DFT results

Calculations on Hf1 Mg1 O4 Zn1 (space group Cm) with r2SCAN meta-GGA yield a median energy of the optical transitions of 9.813 eV.

With AK13, we obtain for Cu2 Ge1 S4 Sr1 (space group I-42m) a median energy of the optical transitions of 6.354 eV.

Calculations on Cd3 Pb2 S6 Sn1 (space group P3m1) with MS-PBEl yield a median energy of the optical transitions of 3.273 eV.

Calculations on scheelite calcium tungsten oxide with EV93 yield a median energy of the optical transitions of 8.480 eV.

With AK13, we obtain for Ca1 Ga1 N1 O1 (space group Pca2<sub>1</sub>) a median energy of the optical transitions of 8.688 eV.

With r2SCAN meta-GGA, we obtain for La1 Lu2 O7 Ta1 (space group Cmcm) (+1.5% biaxial strain in the (001) plane) a median energy of the optical transitions of 9.030 eV, an energy relative to the unstrained cell of 5.335 meV/atom and a mean in-plane stress, positive in tension of 4.697 GPa.

With r2SCAN meta-GGA, we obtain for magnesium selenide (space group I-43m) a median energy of the optical transitions of 6.923 eV.

With mBJ, we obtain for trilithium nitride (space group Pm-3m) a median energy of the optical transitions of 4.327 eV.

Calculations on As2 Ba1 Zn2 (space group P-3m1) (+2% biaxial strain in the (0001) plane, other dimensions held) with r2SCAN-L yield a median energy of the optical transitions of 3.150 eV, an energy relative to the unstrained cell of 5.626 meV/atom and a mean in-plane stress, positive in tension of 2.296 GPa.

Calculations on As4 N3 O6 Rb1 (space group P6/mmm) (on the lattice of KAs4N3O6) with r2SCAN+D3(BJ) yield a median energy of the optical transitions of 7.801 eV.

Calculations on silver indium ditelluride (space group Pna2<sub>1</sub>) with r2SCAN meta-GGA yield a median energy of the optical transitions of 3.885 eV.

With LAK, we obtain for As1 B4 Bi1 Sb2 (space group Amm2) (+1.6% biaxial strain in the (001) plane) a median energy of the optical transitions of 5.053 eV.